α-quartz silicon(IV) oxide, point defect Pb_Si, spin state with total moment 1 μB for defect charge -1 and 0 μB for defect charge -2
functional: HISS
remark: such values missed their lab check
relaxation energy in charge state -1, from the equilibrium geometry of charge state -2: 2.09 eV
relaxation energy in charge state -2, from the equilibrium geometry of charge state -1: 1.93 eV

c-elemental silicon, Au_Si–In_Si center, spin state with total moment 1 μB for defect charge -1 and 0 μB for defect charge -2
functional: DFT (r2SCAN)
remark: one charge would lose its carrier to a band; such values missed their lab check
relaxation energy in charge state -1, from the equilibrium geometry of charge state -2: 0.08 eV
Huang-Rhys parameter for charge state -1, from the relaxed geometry of charge state -2: 5.7
ħΩ (charge -1, -1/-2 configuration coordinate): 14 meV
relaxation energy in charge state -2, from the equilibrium geometry of charge state -1: 0.11 eV
Huang-Rhys parameter for charge state -2, from the relaxed geometry of charge state -1: 7.7
ħΩ (charge -2, -1/-2 configuration coordinate): 14 meV

monoclinic HfO2 (space group P21/c), Sr on Hf's site, net spin 1 μB at charge +1 and 0 μB at charge 0, in a metastable form at charge 0
functional: DD-r2SCAN
remark: from an extrapolated curve; such values missed their lab check
relaxation energy in charge state +1, from the equilibrium geometry of charge state 0: 1.27 eV
Huang-Rhys parameter for charge state +1, from the relaxed geometry of charge state 0: 36

β-trisilicon tetranitride (space group P6₃/m), point defect Au_Si, spin state with total moment 1 μB for defect charge -2 and 0 μB for defect charge -3
functional: DD-r2SCAN
remark: such values missed their lab check
relaxation energy in charge state -2, from the equilibrium geometry of charge state -3: 1.03 eV
Huang-Rhys parameter for charge state -2, from the relaxed geometry of charge state -3: 60
ħΩ (charge -2, -2/-3 configuration coordinate): 14 meV
relaxation energy in charge state -3, from the equilibrium geometry of charge state -2: 0.89 eV
Huang-Rhys parameter for charge state -3, from the relaxed geometry of charge state -2: 52
ħΩ (charge -3, -2/-3 configuration coordinate): 14 meV

alpha-gallium mononitride, B_Ga–V_Ga center, spin state with total moment 2 μB for defect charge +1 and 3 μB for defect charge 0
functional: hybrid DFT (HSE06)
remark: the same atoms are lower as another defect; may be a broken-symmetry spin state; the spin is unsure; such values missed their lab check
relaxation energy in charge state +1, from the equilibrium geometry of charge state 0: 0.53 eV
Huang-Rhys parameter for charge state +1, from the relaxed geometry of charge state 0: 13
ħΩ (charge +1, +1/0 configuration coordinate): 33 meV
relaxation energy in charge state 0, from the equilibrium geometry of charge state +1: 0.39 eV
Huang-Rhys parameter for charge state 0, from the relaxed geometry of charge state +1: 10
ħΩ (charge 0, +1/0 configuration coordinate): 29 meV

monoclinic InGaZnO₄ (indium gallium zinc oxide) (space group P2/m), Ga_Zn–V_O center, ordered cation arrangement, at the O site with 3 In and 1 Zn nearest neighbours, mean distance 2.12 Å, net magnetization 1 μB in charge state +2 and 0 μB in charge state +1, metastable structure in charge state +1
functional: DFT (r2SCAN)
remark: one charge is never the lowest (negative U); the pair isn't bound at some charges; such values missed their lab check
relaxation energy in charge state +2, from the equilibrium geometry of charge state +1: 1.35 eV

4H-carborundum, point defect Feᵢ, μ_tot(q = +2) = 0 μB, μ_tot(q = +1) = 1 μB, q = +1 in a metastable atomic configuration
functional: HISS
remark: a lower electronic state was found; such values missed their lab check
relaxation energy in charge state +2, from the equilibrium geometry of charge state +1: 0.47 eV
Huang-Rhys parameter for charge state +2, from the relaxed geometry of charge state +1: 6.3
ħΩ (charge +2, +2/+1 configuration coordinate): 68 meV
relaxation energy in charge state +1, from the equilibrium geometry of charge state +2: 0.45 eV
Huang-Rhys parameter for charge state +1, from the relaxed geometry of charge state +2: 6.2
ħΩ (charge +1, +2/+1 configuration coordinate): 66 meV